Calculated properties

1. PdNb2Te6, sheet, -0.75% biaxial strain in its plane: rev-vdW-DF2 theoretical band gap 0.00 eV
2. orthorhombic VLuGe4 in F222: SevenNet-0 (machine-learned potential) GH 25.43 GPa, Young's modulus E in the Hill approximation 69.63 GPa
3. tetragonal Nb2CaBaO6 in P4/mmm: DFT (PBEsol) (remark: without LO-TO splitting) highest phonon wavenumber at q = 0 (without LO–TO splitting) 689 1/cm
4. trigonal SnSSe in P3m1, P3m1 order with 40% unlike pairs: r²SCAN+D3(BJ) configurational energy relative to the ordered P3m1 structure containing 20% unlike pairs 2.622 meV/atom
5. Si4GeSn3 in P2: DFT (r2SCAN) atomic volume 25.5 Å^3/atom
6. orthorhombic AuKS in Cmcm, -2.4% uniaxial strain along [001], other dimensions held: SevenNet-0 (machine-learned potential) (remark: doubtful: it relaxed to a cell whose proportions differ from the given one's by over 8%) strain energy 0.839 meV/atom, uniaxial normal stress (compression negative) -0.365 GPa
7. Pb2ZrTiO6 in P4/mmm: DFT (PBE) (remark: doubtful) directional harmonic mean hole mass ⟨1/mh*⟩⁻¹ 0.458 m_e
8. Ge4S2SeTe in Pm: rev-vdW-DF2 a 4.457 Å, b-axis length 3.864 Å, lattice parameter c 10.93 Å, density 4.949 g/cm³, average nearest-neighbour interatomic distance 2.506 Å, β (conventional cell) 90.15 deg
9. SnHgS2, free-standing 2D crystal: DFT (r2SCAN) theoretical band gap 0.62 eV
10. CaCu5-type Cu5Gd, -1% uniaxial strain along [11-20]: DFT (PBEsol) theoretical band gap 0.00 eV
11. trigonal Sn2SiGe3 in P3m1: DFT (r2SCAN) atomic volume 26.3 Å^3/atom
12. MoSi2-type AlAu2, -1% uniaxial strain along [001]: DFT (PBEsol) atomic volume 16.1 Å^3/atom
13. L10 PtZn in P4/mmm, at 6 GPa: PBE+SOC density of electronic states g(E) within roughly 0.2 eV on either side of the Fermi level 0.221 states/eV per atom, ⟨vF⟩ 10.89 10⁵ m/s
14. trigonal ordered Sc0.5Al0.5N in P3m1: DFT (PBE) (remark: doubtful) electron effective mass m* 0.30 m_e
15. Zr2S3Se, sheet: DFT (PBEsol) E_vac − E_VBM 6.02 eV
16. cubic Cs2SiF6 in Fm-3m: DFT (PBEsol) theoretical band gap 7.21 eV
17. rhombohedral AlYO3 in R3m: vdW-DF directional harmonic mean hole mass ⟨1/mh*⟩⁻¹ 2.124 m_e
18. rhombohedral Al4NPSb2 in R3m, at 1 GPa: DFT (PBEsol) theoretical band gap 0.00 eV
19. trigonal ScYO3 in P3m1: DFT (PBEsol) electron effective mass m* 0.95 m_e
20. trigonal ordered GeS0.2Se1.8 in P3m1: DFT (LDA) density of electronic states g(E) within roughly 0.4 eV on either side of the Fermi level 0.305 states/eV per atom
21. MgZn5Se6 in P3m1, +1.6% biaxial strain in the (10-10) plane: DFT (LDA) strain energy 3.823 meV/atom, average of the two in-plane principal stresses (tension taken as positive) 1.802 GPa
22. Ba2MnFeO6 in P4/mmm: DFT (PBEsol) density 6.684 g/cm³, average nearest-neighbour interatomic distance 2.112 Å, a 5.546 Å, lattice parameter c 3.889 Å, mean distance between the barium site and the 12 closest atoms 2.765 Å
23. tetragonal Re2Cu2PAs in P4mm, on the lattice of Cu2Mn2PAs: DFT (r2SCAN) magnetization M 0.00 μB per atom
24. hexagonal B6N5P in P-6m2: GFN1-xTB (tight binding) lowest zone-centre optic mode frequency (negative when imaginary) -876.6 1/cm
25. monoclinic Cr3Nb2Mo3N8 in Pm: DFT (PBEsol) (remark: not the ground state) density of electronic states g(E) within roughly 0.4 eV on either side of the Fermi level 0.444 states/eV per atom, spin polarization near EF 18.57 %, largest local magnetic moment (spin contribution) 2.145 μB
26. L12 Ag3Au in Pm-3m: PET-OMAD-S (machine-learned potential) formation energy per atom -0.04 eV per atom
27. FePt2Ni in Pmmm, -2.4% uniaxial strain along [001]: MACE-MPA-0 (machine-learned potential) strain energy 6.978 meV/atom, uniaxial normal stress (compression negative) -7.177 GPa
28. monoclinic Cd6TeS2Se3 in C2: PET-OMAD-S (machine-learned potential) GH 15.63 GPa, Young's modulus E in the Hill approximation 42.61 GPa, Hill-averaged Poisson ratio 0.363, longitudinal acoustic velocity (polycrystalline average) 3.642 km/s, aggregate shear-wave velocity VS 1.688 km/s, Debye temperature from elastic wave velocities 186.8 K
29. monoclinic GeSi2N4 in Pm, -2% uniaxial strain along [001]: GFN1-xTB (tight binding) electron effective mass m* 0.83 m_e
30. rhombohedral CdHgCs4Te2 in R-3m: PET-OMAD-S (machine-learned potential) elastic stiffness constant C44 6.87 GPa, Hill-averaged Poisson ratio 0.253, longitudinal acoustic velocity (polycrystalline average) 2.116 km/s, aggregate shear-wave velocity VS 1.217 km/s, Debye temperature from elastic wave velocities 115.4 K
31. WReS3Se in P3m1: DFT (PBE) density of electronic states g(E) within roughly 0.4 eV on either side of the Fermi level 0.432 states/eV per atom, spin polarization near EF 12.55 %, largest local magnetic moment (spin contribution) 0.486 μB
32. GeCrTe3, free-standing 2D crystal: DFT (PBEsol) magnetization M 0.60 μB per atom